DFT results

| crystal | case | functional | remark | QCC C_Q for In-115 [MHz] | quadrupole asymmetry parameter η |
|---|---|---|---|---|---|
| amorphous In-Zn mixed oxide with a molar In-to-Zn ratio of 5:1 | In atom (with a share of the trapped electrons; neighbours O at 2.16, 2.19 and 2.25 Å; nearest metal In at 3.01 Å; 1.9 Å from the defect) at an O vacancy (charge 0; the missing O was bonded to 3 In; nearest metals In at 1.9 Å, In at 2.5 Å, In at 2.5 Å, In at 3.1 Å and In at 3.3 Å) | HSE06 on r2SCAN geometries | such values missed their lab check, which had only other elements; a learned potential made the glass; it may ionize in a larger cell | -229 | 0.55 |
| amorphous In-Ga mixed oxide with a molar In-to-Ga ratio of 1:1 | In atom (bonded to 5 O; 3.99 Å from the defect) at interstitial H (charge -1; as a hydroxyl; nearest metals Ga at 2.3 Å, In at 2.5 Å, In at 2.8 Å, In at 3.1 Å and In at 3.4 Å) | r²SCAN | such values missed their lab check, which had only other elements; a learned potential made the glass; metals trap two of the electrons, and in HSE06 such forms are almost never as stable as charge +1; includes a lasting rearrangement of the glass | 176 | 0.77 |